Calculated properties

Q: What does DFT-HSE06 give for an O vacancy near the interface of amorphous HfO2 on amorphous Al2O3 (3.0 Å into the amorphous HfO2 from interface 1, at a site bonded to 3 Hf) (remark: one site in one model; a metastable level; not converged with the cell's size; a lower structure may be missing; this method missed its lab check; includes rebonding)?
A: The charge transition level above the a-HfO₂ VBM for +1 → +2, at the fixed geometry of the initial charge state is 2.30 eV, the structural relaxation energy after vertical charging, q = +1 to q = +2 is 1.87 eV and the mass-weighted displacement ΔQ between charge states +2 and +1 is 12.7 amu^½ Å.